[WC] NbLiTe2 in No. 194: wavenumber of the lowest-lying optical phonon at the Brillouin zone centre (negative if imaginary) = 35.90 1/cm
[HSE06] Al5Ni2Co2Rh in No. 123: wavenumber of the lowest-lying optical phonon at the Brillouin zone centre (negative if imaginary) = 95.75 1/cm
[PET-OMat-S (machine-learned potential)] Hf3IrCoSi4 in No. 8: wavenumber of the lowest-lying optical phonon at the Brillouin zone centre (negative if imaginary) = 78.39 1/cm
[LDA] thiourea phase V (CH4N2S), external pressure of 4.5 GPa: wavenumber of the lowest-lying optical phonon at the Brillouin zone centre (negative if imaginary) = 75.08 1/cm
[MACE-MPA-0 (machine-learned potential)] Zn2Pb2SSe3 in No. 8: wavenumber of the lowest-lying optical phonon at the Brillouin zone centre (negative if imaginary) = 18.07 1/cm
[HSE06+D3(BJ)] C2H8IN in No. 12, external pressure of 4.5 GPa: wavenumber of the lowest-lying optical phonon at the Brillouin zone centre (negative if imaginary) = 37.45 1/cm
[rVV10] C10H6B2F4N4 in No. 12, external pressure of 2 GPa: wavenumber of the lowest-lying optical phonon at the Brillouin zone centre (negative if imaginary) = 81.21 1/cm
[PET-OMat-S (machine-learned potential)] In2Au2Co in No. 156: wavenumber of the lowest-lying optical phonon at the Brillouin zone centre (negative if imaginary) = 64.10 1/cm
[PET-OMat-S (machine-learned potential)] Pd4AuCuSn2 in Pmmm, -4.5% biaxial strain in the (001) plane, other dimensions held: wavenumber of the lowest-lying optical phonon at the Brillouin zone centre (negative if imaginary) = 66.49 1/cm
[MACE-MPA-0 (machine-learned potential)] GaAu2RhSc4 in No. 166: wavenumber of the lowest-lying optical phonon at the Brillouin zone centre (negative if imaginary) = 43.53 1/cm
[MACE-MPA-0 (machine-learned potential)] Cu2Ni5Cr in No. 139: wavenumber of the lowest-lying optical phonon at the Brillouin zone centre (negative if imaginary) = 139.5 1/cm
[PBEsol] Al6Cu5 in No. 71: wavenumber of the lowest-lying optical phonon at the Brillouin zone centre (negative if imaginary) = 59.01 1/cm